With HSE06 on r²SCAN+rVV10 geometries, we obtain for a free-standing HfO2 slab (parent phase: monoclinic P21/c, orientation: (010), cation layers: 6) (top and bottom surfaces each with 1 × (3 O exchanged for 2 N) per 26 Å² cell) (remark: not checked against measurements; the k-mesh can miss a band edge) an electron affinity from the bulk CBM, averaged over both surfaces of 3.37 eV.
With HSE06 on r²SCAN+rVV10 geometries, we obtain for a free-standing Hf0.5Zr0.5O2 slab (parent phase: monoclinic P21/c, orientation: (010), cation layers: 6) (hafnium and zirconium in alternating planes, 1 × (replacement of 3 O with 2 N) on each side per 27 Å² surface cell) (remark: not checked against measurements; the k-mesh can miss a band edge) an electron affinity (EA) from the bulk conduction band minimum, higher-vacuum-level face of 3.60 eV and an electron affinity (EA) based on the bulk conduction band edge, on the side where the vacuum level is lower of 1.33 eV.
With r²SCAN+rVV10, we obtain for a free-standing ZrO2 slab (parent phase: monoclinic P21/c, orientation: (111), cation layers: 5) (double-sided H2O adsorption, 3 per side per 49 Å² cell) (remark: not checked against measurements; sensitive to the arrangement of H; the k-mesh can miss a band edge) an electron affinity from the bulk CBM, averaged over both surfaces of 2.59 eV.